compound	symmetry	case	functional	remark	result
TiP2O6F2	P-3m1	sheet, 3 layers	mTASK	-	reciprocal of the direction-averaged inverse hole effective mass 1.306 m0
InAlGaP2As	C2, monoclinic	-	DFT (r2SCAN)	-	polycrystalline P-wave velocity 5.647 km/s; shear sound speed (polycrystalline) 3.202 km/s; Debye temperature derived from elastic moduli 373.4 K
AgGaTe2	P21/c	(010) surface, 8.2 Å film	hybrid DFT (HSE06)	-	ionization potential 5.67 eV
ZrS3	P2_1/m, monoclinic	S-site Mn (Mn_S) (site 1 of 3), substitution level 1/24	rVV10	doubtful	energy of substitution 1.21 eV
Ni2SiO4	Fd-3m, cubic	Si-site Ag (Ag_Si), substitution level 1/4	optPBE-vdW	-	total spin moment per cell 13 Bohr magnetons; max. atomic spin moment ms 1.503 Bohr magnetons
Ge2Te	P2_1/m, monoclinic	-	hybrid DFT (HSE06)	-	DOS near EF (about ±0.4 eV) 0.110 states/eV per atom
Sc4SiTe3	P2/c	neutral Sc-on-Te antisite (site 2 of 3), 32-atom cell, from the pure elements	MS-B86bl	doubtful: it includes the strain energy of another functional's geometry	defect formation enthalpy ΔHf 4.54 eV
Ta2O5	Cmmm, orthorhombic	Ta-site Ag (Ag_Ta), substitution level 1/8	MACE-MPA-0 (machine-learned potential)	-	energy of substitution 12.92 eV